First-principles data

YFe₄Co₃O₁₂ in Im3̄, cubic / PBE+U / a-axis length 7.455 Å
Pt₃PdGe₄ in Pm, monoclinic, ε_[010] = -2%, uniaxial / r2SCAN / a-axis length 5.806 Å / lattice constant b 3.612 Å / lattice parameter c 6.207 Å / mass per unit volume 12.53 g/cc / avg. NN distance rNN 2.490 Å / distance from palladium to the closest atom in its first coordination shell 2.492 Å
Sc₃Ga₂N₅ in C2/m, monoclinic, -0.75% (001) biaxial strain / PBEsol / a-axis length 9.617 Å / lattice constant b 4.405 Å / lattice parameter c 6.781 Å / mass per unit volume 5.453 g/cc / avg. NN distance rNN 2.100 Å / distance from gallium to the closest atom in its first coordination shell 2.051 Å
Ge₂SiC in R3m, rhombohedral / PBE / a-axis length 3.492 Å / lattice parameter c 18.48 Å / mass per unit volume 4.732 g/cc / avg. NN distance rNN 2.128 Å / distance from germanium to the closest atom in its first coordination shell 2.041 Å / longest center-to-vertex distance in the Ge coordination polyhedron 2.403 Å